Computed values

At the rev-vdW-DF2 level, Si2H6 adsorbed on Si-terminated NbSi2(10-12) (remark: some starts fell apart, so it may be short-lived) shows a shortest bond from adsorbate Si to surface Si of 2.67 Å, a minimum adsorbate–surface Si–Nb distance of 2.69 Å, a minimum adsorbate–surface H–Nb distance of 1.89 Å, a longest intra-adsorbate Si-H bond length of 1.77 Å and a length of the Si–Si bond in the adsorbed state of 2.38 Å.
According to r²SCAN+rVV10, an F atom (bonded to Ti; one of 3 alike) of intact adsorbed TiF4 on amorphous Al2O3 surface at a coverage of 7.2 OH per nm² (0.90 nm⁻² coverage) (remark: one small patch, and a learned potential made the glass; the surface is metastable, as it has a lower form; partly dissociated, with a bond stretched by over 18%; a bond of the surface opens) has a d(F–Ti) of 1.79 Å and a vertical offset Δz from the highest non-H atom of the pre-adsorption surface of -0.1 Å.
At the TASK level, hydrogen interstitial close to the amorphous Al2O3/amorphous InGa3Zn2O8 interface (site in a-Al2O3 at 2.4 Å from interface no. 2, bound to 1 O in the +1 state and to 2 Al in the -1 state) (remark: one site in one model; one charge is only metastable; the same calculation in HSE06 missed its lab check) shows a defect level (+1/0) above E_V of a-InGa3Zn2O8 of 5.03 eV and a defect level (+1/-1) above E_V of a-InGa3Zn2O8 of 3.21 eV.
At the scalar-relativistic MP2 level, the Ne + Ti system (two neutral atoms in free space) (lowest unrestricted SCF solution located) (remark: unlike r2SCAN's) shows a N↑ − N↓ at 2.6 Å separation of 2 and a N↑ − N↓ at 2.8 Å separation of 2.
According to scalar-relativistic MP2, the Te + Bi system (two neutral atoms in free space) (lowest-lying state found, classical elastic scattering, repulsive part of the interaction, vs. relative kinetic energy) (remark: not checked against measurements) has a transport cross section at 100 eV of 6.23 Å² and a transport cross section at 300 eV of 4.08 Å².
At the r2SCAN level, a Ga atom (bonded to 4 O; 3.45 Å from the defect) at an O vacancy holding one H (charge -1; as H on metal; the missing O was bonded to 2 In and 1 Ga; nearest metals Ga at 2.0 Å, In at 2.6 Å, In at 2.9 Å, Ga at 2.9 Å and Zn at 3.3 Å) in amorphous InGaZnO4 of low density (5.53 g/cm³) (remark: such values missed their lab check; a learned potential made the glass; metals trap two of the electrons, and in HSE06 such forms are almost never as stable as charge +1) shows a quadrupole interaction constant C_Q of the ⁷¹Ga nucleus of 10.1 MHz and an EFG asymmetry parameter η of 0.72.
At the r²SCAN+rVV10 on rescaled rev-vdW-DF2 geometries level, P in place of one Pt atom 4.0 Å below the Si-terminated PtSi(011) surface (axes b < a < c) (remark: the same calculation in rev-vdW-DF2 missed its lab check on pure metals) shows a substitution energy E_sub with PH3 gas minus 3/2 H2 as the P reservoir and solid Pt as the Pt reservoir of 2.72 eV.
At the r²SCAN on r²SCAN+rVV10 geometries level, a C atom (bonded to H, C and N, and to Co of the surface; one of 2 alike) of intact adsorbed pyrrole on clean Co(0001) surface (1.19 nm⁻² coverage) shows a ground-state partial charge on C from Bader analysis of 0.14 e, a C Bader charge (core-hole state, incl. hole charge) of -0.84 e and a Bader electrons gained by the adsorbate upon core-hole creation (overestimates the charge transfer) of 0.84.
At the rev-vdW-DF2 level, the reaction Cu(dmap)* → Cu(CH3N(CH3)CH2C(CH3)O)* + H* on Al-terminated θ-CuAl2(001) (dmap: 1-dimethylamino-2-propoxide) (remark: the barrier may be too low, as DFT didn't follow the whole path) shows a r(C···H) of the scissile bond in the transition structure of 2.14 Å, an abs(ν_imag) at the TS, rigid slab of 241 1/cm, a net Bader charge of the adsorbate at the transition state of -1.28 e and a ZPE correction to E_a,fwd of -0.23 eV.
At the HSE06 on r²SCAN geometries level, an O atom (bonded to 3 In; 2.82 Å from the defect) at an O vacancy (charge 0; the missing O was bonded to 3 In; nearest metals In at 1.5 Å, In at 2.0 Å, In at 2.3 Å, In at 3.4 Å and In at 3.6 Å) in amorphous In2O3 (a-In2O3) (remark: such values missed their lab check; a learned potential made the glass; it may ionize in a larger cell) shows an electric quadrupole coupling constant C_Q of the O-17 nucleus of 4.71 MHz.
At the HSE06 on r²SCAN geometries level, an O atom (bonded to 2 In and 1 Ga; 2.55 Å from the defect) at an O vacancy holding one H (charge +1; as H on metal; the missing O was bonded to 3 In and 1 Ga; nearest metals Ga at 1.9 Å, In at 2.2 Å, In at 2.5 Å, In at 2.8 Å and In at 3.2 Å) in non-crystalline In-Ga oxide of metal composition In:Ga = 1:1 (remark: such values missed their lab check; a learned potential made the glass) shows an electric quadrupole coupling constant C_Q of the O-17 nucleus of 5.37 MHz.
At the LAK on r²SCAN geometries level, an In atom (bonded to 5 O; to 6 O without the defect; 3.63 Å from the defect) at interstitial H (charge -1; as H on metal; nearest metals In at 1.8 Å, In at 2.0 Å, Ga at 3.3 Å, Ga at 3.4 Å and Ga at 3.5 Å) in non-crystalline In-Ga oxide of metal composition In:Ga = 3:1 (remark: such values missed their lab check, which had only other elements; a learned potential made the glass; usually not the lowest form at this charge; includes a lasting rearrangement of the glass) shows a ¹¹⁵In quadrupolar coupling constant C_Q of -262 MHz.
At the PBEsol on r²SCAN geometries level, Mn on Ag's site at the top of the slip by 1/6[11-2] on (111) in silver in Fm-3m (remark: not checked against measurements) shows a segregation energy at the site closest to the fault plane (negative = bound) of 0.021 eV and a minimum segregation energy among sites near the fault, negative if attractive of 0.002 eV.
At the LC-ωPBE-D3(BJ)/SMD//B3LYP-D4 level, the oxidation of the Ge–Si linkage in the SiGe model compound GeH(SiH3)(OH)–SiH3 with AcOOH in H2O (3 extra explicit H2O, [etchant] = 1 M, multistep oxidation pathway) (remark: this method missed its lab check) shows a Gibbs free energy of the reactant complex relative to the separated reactants at 25 °C of 17.9 kJ/mol, a ΔG‡(TS1) vs. separated reactants (Si–O formation, 25 °C) of 75.4 kJ/mol, a free energy of the intermediate before bond cleavage with respect to the isolated reactants at 25 °C of 64.8 kJ/mol, a Gibbs energy of the second transition state relative to the separated reactants (Ge-O forms, Ge-Si breaks, O-O breaks and 2 H transfers, 25 °C) of 94.9 kJ/mol and a ΔG_PC relative to isolated reactants (T = 25 °C) of -427.5 kJ/mol.
According to scalar-relativistic MP2, the Ne + Cl system (two neutral atoms in free space) (head-on approach along the lowest potential curve found, at the stated c.m. energy) (remark: not checked against measurements) has a minimum interatomic separation R_min in a collision at 3000 eV of 0.2251 Å.
At the r²SCAN+rVV10//rev-vdW-DF2 level, Al(N(CH3)2)I* decomposition to Al(N(CH3)2)* + I* on the aluminum-terminated (110) surface of Al3Ta (remark: this method puts whole depositions too far uphill) shows a ΔE_rxn (species adsorbed separately) of 0.79 eV.
According to scalar-relativistic r²SCAN, the Mo + Tl system (two neutral atoms in free space) (lowest electronic state found, interaction energy divided by the bare nuclear Coulomb repulsion) (remark: not checked against measurements) has a screening function φ(0.4 Å) of 0.0635, a screening function φ(0.45 Å) of 0.0498, a screening function φ(0.5 Å) of 0.0396, a screening function φ(0.6 Å) of 0.0262, a screening function φ(0.7 Å) of 0.0178 and a screening function φ(0.8 Å) of 0.0121.
According to RPBE//rev-vdW-DF2, the reaction MoO2Br* → MoO2* + Br* on Si-terminated Mo3Si(110) has an activation energy from the adsorbed reactant of 0.60 eV.
At the transition-state theory on RPBE with r²SCAN+rVV10's prefactor level, a single copper adatom on a bare NiAl(110) surface (remark: the same calculation in r2SCAN+rVV10 missed its lab check on barriers) shows a single-path hopping rate in the most favourable direction at 25 °C of 9.4e+06 s⁻¹, a single-path hopping rate in the most favourable direction at 100 °C of 1.2e+08 s⁻¹, a single-path hopping rate in the most favourable direction at 250 °C of 2e+09 s⁻¹ and a single-path hopping rate in the most favourable direction at 400 °C of 9.9e+09 s⁻¹.
At the PBE0-D3(BJ)//ωB97X-D3(BJ) level, the gas-phase dissociative ionization e⁻ + AlCl(NMe3) → AlCl⁺ + NMe3 + 2 e⁻ (remark: not checked against measurements) shows a thermochemical onset at 0 K of 9.79 eV.
According to harmonic transition-state theory on r²SCAN+rVV10//rev-vdW-DF2, CH2NH_ads → CH2N_ads + H_ads on silicon-terminated TiSi2(111) with the C54 structure (remark: the same calculation in rev-vdW-DF2 missed its lab check on barriers) has a 200 °C forward rate constant, log10(k/s⁻¹) of 0.4, a 300 °C forward rate constant, log10(k/s⁻¹) of 2.6, a 400 °C forward rate constant, log10(k/s⁻¹) of 4.2, a log10 of the reverse rate constant in s⁻¹ at 300 °C, per site at unit coverages of 5.0 and a log10 γ at 300 °C, γ = reaction probability per gas-surface collision of 0.0.
According to RPBE ΔSCF on r²SCAN+rVV10 geometries, an F atom (bonded to C; one of 6 alike) of intact adsorbed hexafluorobutadiene on clean Ir(111) surface (0.98 nm⁻² coverage) (remark: not checked against measurements) has a shift in fluorine 1s binding energy, referred to the vacuum level by adding the adsorbate-free surface's work function, from that of C-bonded F lying 1.31 Å from its heavy neighbor in C4F6 vapor of -4.00 eV.
At the r2SCAN level, an O atom (bonded to 1 Ga and 3 Zn; 3.52 Å from the defect) at an O vacancy holding two H (charge 0; as two H on metals; the missing O was bonded to 1 In, 1 Ga and 1 Zn; nearest metals Zn at 1.5 Å, Ga at 2.0 Å, In at 2.2 Å, Ga at 2.8 Å and Zn at 3.7 Å) in amorphous 2:1:1 indium-gallium-zinc oxide (remark: such values missed their lab check; a learned potential made the glass) shows an electric quadrupole coupling constant C_Q of the O-17 nucleus of 3.64 MHz and an EFG asymmetry parameter η of 0.13.
At the HSE06 on r²SCAN+rVV10 geometries level, a free-standing (112) film of 4 cation layers cut from anatase (I41/amd) TiO2 (bare) (remark: not checked against measurements; the k-mesh can miss a band edge) shows an energy from the valence band maximum to the vacuum level (average of both surfaces) of 8.98 eV, a mean electron affinity of the two faces of 4.90 eV and a calculated band gap E_g (counting any surface states) of 4.08 eV.
According to PBEsol on r²SCAN+rVV10 geometries, bulk antipolar orthorhombic (Pbca) Hf0.5Zr0.5O2 (remark: not checked against measurements) has a relative energy ΔE referenced to monoclinic P21/c bulk of 40.9 meV per cation.
According to transition-state theory on ωB97M-V//r²SCAN+rVV10, the reaction Ru(chd)(CO)3 → Ru(chd)(CO)2* + CO (Ru(chd)(CO)3 = tricarbonyl(1,3-cyclohexadiene)ruthenium) at a full inhibitor layer of acetic acid (bound by AcOH + OH* → C2H3O2* + H2O; 0.7 per nm²) on methylated a-SiO2 representing SiOCH, with surface densities of 2.8 nm⁻² for Si-CH3 and 1.4 nm⁻² for OH (surface cell area 1.45 nm², p = 10 Pa) (remark: not checked against measurements; an unconfirmed saddle; one patch of a glass that a learned potential made; the slab may have a lower form; with estimated vibrations) has a log10 of net reaction events per site per second at 150 °C, disregarding competing reactions of -10.2, a log10 of net reaction events per site per second at 250 °C, disregarding competing reactions of -8.4 and a log10 of net reaction events per site per second at 350 °C, disregarding competing reactions of -7.1.
According to HSE06 on r²SCAN geometries, an O atom (bonded to 1 In and 3 Zn; 2.91 Å from the defect) at an O vacancy (charge 0; the missing O was bonded to 1 In, 1 Ga and 1 Zn; nearest metals Ga at 1.4 Å, Zn at 1.5 Å, In at 2.8 Å, Ga at 3.3 Å and Zn at 3.5 Å) in amorphous 1:1:4 indium-gallium-zinc oxide (remark: such values missed their lab check; a learned potential made the glass) has an electric quadrupole coupling constant C_Q of the O-17 nucleus of -3.51 MHz.
According to r2SCAN, F on C's site next to interstitial O in 4H-SiC in P63mc (4H polytype, charge +1, Cs symmetry, atom: the defect's F, with 2 Si and 1 O as neighbours) has a single-atom spring constant k_max along the stiffest direction with all other atoms clamped of 19.2 eV/Å², an on-site force constant along the intermediate principal axis (all other atoms fixed) of 15.6 eV/Å² and a smallest eigenvalue of the on-site force-constant matrix with all other atoms held fixed of 5.27 eV/Å².
At the r²SCAN+rVV10 level, bis(dimethylamino)dimethylsilane adsorbed on clean Mo(110) surface (1.12 nm² of surface per supercell) (remark: crowded by its periodic images) shows a d(N_ads–Mo_surf), shortest of 2.25 Å, a d(Si_ads–Mo_surf), shortest of 2.76 Å, a d(C_ads–Mo_surf), shortest of 2.63 Å, a maximum relative elongation of the molecule's Si–N bonds on adsorption of 16 % and a total Bader charge of the adsorbed molecule of -0.75 e.
At the B2GP-PLYP-D3(BJ)//ωB97X-D3(BJ) level, the gas-phase dissociative ionization e⁻ + GeCl3(dmp) → GeCl3 + dmp⁺ (rearranged) + 2 e⁻ (dmp: 3-dimethylaminopropyl) (remark: not checked against measurements) shows a thermochemical onset at 0 K of 8.36 eV.
According to ωB97M-V/SMD//B3LYP-D4 with 12 explicit outer waters, [Co(NH3)(H2O)5]³⁺ + NH3 ⇌ [Co(NH3)2(H2O)4]³⁺ + H2O in water (remark: this method missed its lab check; the method's mean absolute error on like measurements is 1.8 log units) has a log K for binding at 25 °C of 8.8 and a standard Gibbs free energy of reaction at 25 °C of -50.1 kJ/mol.
At the rev-vdW-DF2 level, an ordered monolayer of the phosphonic acid C6H6F9O3P (R-PO(OH)2 → RPO3H* + ½ H2, R = 1H,1H,2H,2H-perfluorohexyl) on bare Cu(111) (2.6 molecules per nm², 1 per cell) (remark: not checked against measurements) shows a SAM formation energy per molecule vs the unfunctionalized surface and gas-phase precursor (negative if exothermic) of -1.34 eV, a ΔE_rxn per unit area (vs uncoated surface + gas, negative if exothermic) of -3.5 eV/nm² and a bare-substrate work function of 5.08 eV.